| Crystal | Symmetry | Case | Method | Remark | Result |
|---|---|---|---|---|---|
| Ba₅OSe₄ | I4 | holes | r²SCAN with spin–orbit coupling | - | (S²σ/τ)_max at room temperature 14 ×10¹⁰ W/(m K² s); (S²σ/τ)_max at T = 600 K 30 ×10¹⁰ W/(m K² s); (S²σ/τ)_max at T = 900 K 41 ×10¹⁰ W/(m K² s) |
| Ga₂Ag₂TeSe₃ | C2 | - | HSE06 with spin–orbit coupling | - | S_undoped(900 K) with DOS scattering -727 uV/K |
| CrAlLa₂O₆ | C2/m | - | r²SCAN+U and HSE06 | - | optical permittivity ε_opt 4.52; ionic contribution to the dielectric constant 19.8; optical index n 2.13; refractive index anisotropy (Δn) 0.034; below-gap reflectance 0.130; α_e 14.6 Å³ per formula unit |
| ZnBaF₅ | Immm | - | r²SCAN | has imaginary modes; without LO-TO splitting | highest optical phonon frequency at Γ 552 cm⁻¹ |
| Li2Ta4O11 | R-3c | holes | r²SCAN with spin–orbit coupling | - | Seebeck coefficient (1e+18 cm⁻³ doping, 600 K) 746 uV/K; Seebeck coefficient (1e+19 cm⁻³ doping, 600 K) 549 uV/K; Seebeck coefficient (1e+20 cm⁻³ doping, 600 K) 354 uV/K; Seebeck coefficient (1e+21 cm⁻³ doping, 600 K) 184 uV/K |
| WTa₈ | I4/mmm | - | r²SCAN | - | cell volume per atom 17.8 Å^3/atom |
| BiAg₂LaS₄ | P2/m | conduction electrons | HSE06 with spin–orbit coupling | - | Seebeck coefficient (1e+18 cm⁻³ doping, 300 K) -454 uV/K; Seebeck coefficient (1e+19 cm⁻³ doping, 300 K) -261 uV/K; Seebeck coefficient (1e+20 cm⁻³ doping, 300 K) -110 uV/K; Seebeck coefficient (1e+21 cm⁻³ doping, 300 K) -21 uV/K |
| Sr₃As₂ | Pnma | T = 600 K | r²SCAN+rVV10 | - | κ_L along a 0.82 W m-1 K-1; b-direction phonon thermal conductivity k_ph 1.1 W m-1 K-1; LTC along the c-axis 0.67 W m-1 K-1 |
| ZnCaOSe | P6₃mc | conduction electrons | HSE06 with spin–orbit coupling | - | Seebeck coefficient (1e+18 cm⁻³ doping, 600 K) -395 uV/K; Seebeck coefficient (1e+19 cm⁻³ doping, 600 K) -206 uV/K; Seebeck coefficient (1e+20 cm⁻³ doping, 600 K) -68 uV/K |
| AlSiSe3 | P-31m | - | r²SCAN+rVV10 | - | cell volume per atom 22.8 Å^3/atom |
| NiNbGe | Pnma | - | r²SCAN | - | Nb rms displacement from equilibrium along a, ⟨u_a²⟩^(1/2), at 298 K 0.062 Å; root mean square displacement (RMSD) of Nb along the crystallographic b axis at 298 K 0.068 Å; Nb c-axis RMS displacement at 298 K 0.066 Å; Ni rms displacement from equilibrium along a, ⟨u_a²⟩^(1/2), at 298 K 0.083 Å; root mean square displacement (RMSD) of Ni along the crystallographic b axis at 298 K 0.077 Å; Ni c-axis RMS displacement at 298 K 0.071 Å |
| CsSbP₂O₈ | P3̄ | holes | HSE06 with spin–orbit coupling | - | Seebeck coefficient (1e+18 cm⁻³ doping, 900 K) 844 uV/K; Seebeck coefficient (1e+19 cm⁻³ doping, 900 K) 645 uV/K; Seebeck coefficient (1e+20 cm⁻³ doping, 900 K) 447 uV/K; Seebeck coefficient (1e+21 cm⁻³ doping, 900 K) 248 uV/K |